hybrid DFT (HSE06) run on MoSiP4 [R3m] finished: complexity factor of the holes in HSE06 = 6.8, hole mass in HSE06, in the lightest direction = 0.47 mₑ, hole mass in HSE06, in the heaviest direction = 0.84 mₑ, least vertical distance from the holes' band to the next, near its edge, in HSE06 = 0.69 eV, assured complexity factor of the holes in HSE06 = 3.1, assured density-of-states mass of the holes in HSE06 = 1.25 mₑ
hybrid DFT (HSE06) run on Li₂ThAs₂ [P3̄m1, no. 164] finished: complexity factor of the holes in HSE06 = 1.1, hole mass in HSE06, in the lightest direction = 0.36 mₑ, hole mass in HSE06, in the heaviest direction = 1.43 mₑ, least vertical distance from the holes' band to the next, near its edge, in HSE06 = 0.13 eV, assured complexity factor of the holes in HSE06 = 1.1, assured density-of-states mass of the holes in HSE06 = 0.49 mₑ
hybrid DFT (HSE06) run on Tl2SrTe2 [P4/nmm] finished: complexity factor of the holes in HSE06 = 11.3, hole mass in HSE06, in the lightest direction = 0.19 mₑ, hole mass in HSE06, in the heaviest direction = 36.58 mₑ, least vertical distance from the holes' band to the next, near its edge, in HSE06 = 0.00 eV, assured complexity factor of the holes in HSE06 = 11.3, assured density-of-states mass of the holes in HSE06 = 1.44 mₑ
hybrid DFT (HSE06) run on β-LiRhO₂ finished: complexity factor of the holes in HSE06 = 4.1, hole mass in HSE06, in the lightest direction = 4.87 mₑ, hole mass in HSE06, in the heaviest direction = 4.87 mₑ, least vertical distance from the holes' band to the next, near its edge, in HSE06 = 0.00 eV, assured complexity factor of the holes in HSE06 = 4.1, assured density-of-states mass of the holes in HSE06 = 10.47 mₑ
hybrid DFT (HSE06) run on MoSiN₄ [R3m, no. 160] finished: complexity factor of the holes in HSE06 = 4.5, hole mass in HSE06, in the lightest direction = 0.46 mₑ, hole mass in HSE06, in the heaviest direction = 48.66 mₑ, least vertical distance from the holes' band to the next, near its edge, in HSE06 = 1.46 eV, assured complexity factor of the holes in HSE06 = 4.5, assured density-of-states mass of the holes in HSE06 = 1.85 mₑ
hybrid DFT (HSE06) run on CaPbSe₂ [I4₁/amd, no. 141], carriers: both finished: complexity factor of the holes in HSE06 = 14.1, assured complexity factor of the holes in HSE06 = 14.1, least vertical distance from the holes' band to the next, near its edge, in HSE06 = 0.03 eV, mean mass of the heavier carrier in HSE06 = 0.23 mₑ